DFT results

At the DFT (r2SCAN) level, HoCuAsH (#129) (remark: 4f levels left out) shows a calculated band gap of 0.00 eV.

At the r2SCAN+rVV10 level, CsCuCd3Te4 (Cm) shows a calculated band gap of 0.96 eV.

At the DFT (r2SCAN) level, Hg₄Sb₄O₅Br₆ (#14) shows a calculated band gap of 2.72 eV.

At the DFT (r2SCAN) level, Ga3SbO7 (R3c) shows a calculated band gap of 2.94 eV.

At the DD-r2SCANH level, NH₄Cl phase III shows a calculated band gap of 8.57 eV.

According to hybrid DFT (HSE06), Li₄Mg₂ON₂ (#160) has a calculated band gap of 2.49 eV.

According to an optimally tuned hybrid with spin-orbit coupling, VMoO₅(OH) (#1) has a calculated band gap of 4.11 eV.

According to hybrid DFT (HSE06), rhombohedral Ba₂BiSbO₆ has a calculated band gap of 2.87 eV.

According to DFT (r2SCAN), gamma-ZrH (P42/mmc) has a calculated band gap of 0.00 eV.

At the DFT (r2SCAN) level, zirconium platinum nitride (Zr₂PtN) (#63) shows a calculated band gap of 0.00 eV.

At the G0W0 with spin-orbit coupling level, potassium lithium niobium oxide (K₂LiNbO₄) (#82) shows a calculated band gap of 7.05 eV.

According to r2SCAN+rVV10, La3Ge3Cl2 (C2/m) has a calculated band gap of 0.00 eV.

According to vdW-DF-cx, Nb₂S₂BrCl (#156) has a calculated band gap of 0.63 eV.

According to hybrid DFT (HSE06), lithium copper iodide (LiCuI₂) (#122) has a calculated band gap of 3.72 eV.

At the hybrid DFT (HSE06) level, Zn5Sb2Br4 (I-4) shows a calculated band gap of 2.67 eV.

At the DFT (r2SCAN) level, RhPdBe₂ intermetallic (#225) shows a calculated band gap of 0.00 eV.